Task: estimate the optB88-vdW result for a Cu dopant on a Ru site (site 1 of 3) in Ru<sub>3</sub>Ir<sub>5</sub> (Amm2) (Cu doping level: 16.7%).
Answer: density of states within about 0.4 eV of the Fermi level 0.992 states/eV per atom

Task: estimate the PBE+D3 result for an In dopant on an Al site in zinc-blende AlN (substitution level 1/27).
Answer: substitution energy 3.62 eV

Task: estimate the GGA-PBEsol result for the (100) facet of gamma-CuTi-type TiAg (7.2 Å thin film).
Answer: mean distance to the nearest neighbour 2.738 Å, distance between the film's outermost nuclei 5.750 Å and shortest distance between two atoms 2.616 Å

Task: estimate the PET-OMAD-S (machine-learned potential) result for Pb substituting for Sb in Bi3SbSeTe5 (P1) (1 in 4) (remark: doubtful: it includes the strain energy of another functional's geometry).
Answer: substitution energy -0.40 eV

Q: What does DFT-LDA give for Al_{Ge} in GeBiSbTe₄ (#160) (1 of 4 replaced) (remark: doubtful: it includes the strain energy of another functional's geometry)?
A: The substitution energy is -0.29 eV.

Q: What does GGA-PBEsol give for a neutral Cu vacancy in CuAl7 (P2/m) (32-atom cell)?
A: The mean outward shift of the defect site's first shell of neighbours is 0.011 Å and the largest shift of a host atom is 0.113 Å.

Q: What does RPBE give for the (010) facet of monoclinic HfO<sub>2</sub> (P2<sub>1</sub>/c) (7.8 Å thin film)?
A: The electron affinity is 1.87 eV.
Measurements on HfO2 (phase not stated) find an electron affinity of 2.5 eV.

Q: What does GGA-PBE give for a N dopant on a C site (site 2 of 3) in moissanite-6H (SiC) (substitution level 1/24)?
A: The lattice constant a is 3.090 Å, the lattice constant c is 15.15 Å, the mean distance from the doped site to its 4 nearest neighbours is 1.927 Å and the change in volume per atom is -0.441 %.

Task: estimate the r2SCAN meta-GGA result for a Te dopant on a P site (site 2 of 4) in GaAl<sub>5</sub>As<sub>2</sub>P<sub>4</sub> (Cm) (substitution level 1/12).
Answer: density of states within about 0.4 eV of the Fermi level 0.137 states/eV per atom

Task: estimate the GGA-PBEsol result for Ta<sub>2</sub>NbGe<sub>6</sub> (C222) (remark: without LO-TO splitting).
Answer: top optical phonon 265 cm-1

Task: estimate the r2SCAN meta-GGA result for the (11-20) facet of delafossite PtCoO<sub>2</sub> (8.4 Å thin film).
Answer: net moment 0.15 μB/atom

Task: estimate the r2SCAN meta-GGA result for a neutral N-site vacancy in Ti<sub>2</sub>CN (R-3m) (32-atom supercell).
Answer: density of states within about 0.4 eV of the Fermi level 0.321 states/eV per atom